formula; symmetry; system; method; remark; result
HfSSe; -; atomically thin sheet; PET-OMAD-S (machine-learned potential); -; formation energy -1.45 eV per atom
Sr2NiTeO6; I4/m, no. 87; uniaxially strained by -1% along [001]; r²SCAN; not the ground state; net magnetic moment 0.20 μB per atom
VCuO2; P63/mmc; at 3 GPa; PBEsol; -; theoretical band gap 0.00 eV
Na2TiMoO6; R3; -; GW (G0W0@PBE); -; theoretical band gap 3.28 eV
Cr3MoO12; R-3; -; PET-OMAD-S (machine-learned potential); -; bulk modulus 53 GPa
W2MoReS8; Pmm2; +1.5% biaxial strain in the (010) plane; LDA; -; theoretical band gap 0.00 eV
Hf3GeO8; Pmmm, no. 47; -; r²SCAN; -; "density 8.694 g/cm³; mean distance to the nearest neighbour 2.007 Å; lattice constant a 3.134 Å; lattice constant b 6.660 Å; lattice constant c 6.736 Å; mean distance from the Hf site to its 6 nearest neighbours 2.063 Å"
Mg3Cu2O4Cl2; I4/mmm, no. 139; -; r²SCAN+D3(BJ); -; "density 3.975 g/cm³; mean distance to the nearest neighbour 2.129 Å; lattice constant a 3.712 Å; lattice constant c 20.31 Å; mean distance from the Mg site to its first shell of neighbours 2.314 Å"